crystal	space group	method	compression modulus [GPa]
Sc3SbSe2	P-3m1, trigonal	r2SCAN+rVV10	83
Ca3Se2S	Immm, orthorhombic	r2SCAN	55
PbCu2HgTeS3	Cm, monoclinic	r2SCAN	58
BaV3O6	Immm, orthorhombic	r2SCAN	167
Mg3Al2N4	C2/c	r2SCAN	140
Ca3Rh4Ga4	I-43m	r2SCAN	101
rutile-type iridium oxide	-	r2SCAN	299
MnCo2Ni8	C2/m, monoclinic	r2SCAN	206
Zr3Co2Ge3	Cmcm, orthorhombic	r2SCAN	148
sodium orthotitanate	Cmcm, orthorhombic	r2SCAN	64
SrRhBi	Pnma, orthorhombic	r2SCAN	70
Mg3In	P6_3/mmc, hexagonal	r2SCAN+rVV10	45
Sr2HgZn2(PO4)2(TeO3)2	P2_1/c, monoclinic	r2SCAN+rVV10	72
PdGeTe4	P2/m, monoclinic	r2SCAN+rVV10	65
Pd3AuBi8	R-3, rhombohedral	r2SCAN	76
NiAs-type platinum monobismuthide	-	PBEsol	123
Ca3Al3NbSi2O14	P321	r2SCAN	113
Ni2Rh13	P-1	r2SCAN	265
Ag4SnTe5	I4/m, tetragonal	r2SCAN+rVV10	65
Ti3Al2O	P4132	r2SCAN	158
Sr2IrO5	Pnma	r2SCAN+rVV10	106
La4TaN5	I4, tetragonal	r2SCAN	123
TiTa4W3	R3m, rhombohedral	r2SCAN	227
Eu3Ag2	P4/mbm, tetragonal	r2SCAN	31
VNi47Ge16	I4/mmm, tetragonal	r2SCAN	213
CaPtGa5	P4/mmm, tetragonal	r2SCAN	76
CuMg2InSe4	I-42m, tetragonal	r2SCAN+rVV10	57
Hf2ZrGaN	Cmcm, orthorhombic	r2SCAN+rVV10	169
FeGa8(BF3)(BF4)7	P1	r2SCAN	9
MgNiGa4	Cmcm, orthorhombic	r2SCAN	86
Nd4AlSe3	I4/mmm, tetragonal	r2SCAN+rVV10	70
yavapaiite-type BaGe(PO4)2	-	r2SCAN	82